Within HSE, Cs2Te3 [#71] is found to have a calculated band gap of 1.3 eV.

Within HSE, Gd4Ti3O12 [#2] is found to have a calculated band gap of 4.5 eV.

α-NaAlO2 [#166] was studied in HSE, where its calculated band gap equals 6.9 eV.

Within HSE, BePd2S3 [#12] is found to have a calculated band gap of 1.6 eV.